DFT results

Task: estimate the r²SCAN result for a (100) slab of NaBaAgSiTe<sub>4</sub> (I-4).
Answer: surface energy σ 0.25 J/m^2

Task: estimate the r2SCAN+U result for clinopyroxene CaMnSi<sub>2</sub>O<sub>6</sub>.
Answer: ρ<sub>calc</sub> 3.55 g/cm³ and E<sub>compound</sub> − E<sub>competing</sub> phases 0 meV atom⁻¹
Experimentally, it has a density of 3.56 g/cm³ (johannsenite).

Q: What does r2SCAN+U give for ordered La<sub>2</sub>NiHf<sub>0.5</sub>Ti<sub>0.5</sub>O<sub>6</sub> (P-1)?
A: The cell volume per atom is 12.7 Å3/atom.

Task: estimate the r²SCAN result for a (10-10) slab of ScWC<sub>2</sub> (P6<sub>3</sub>/mmc).
Answer: surface energy σ 2.07 J/m^2